Calculated properties

* NbSi$_2$ (niobium disilicide) (space group P6$_2$22), diffusion of interstitial Mn: PBEsol on r2SCAN geometries (remark: not checked against measurements) migration barrier (along [001]) 1.92 eV, migration barrier (in all three dimensions) 2.36 eV, solution energy at the highest saddle (against bulk Mn) 3.80 eV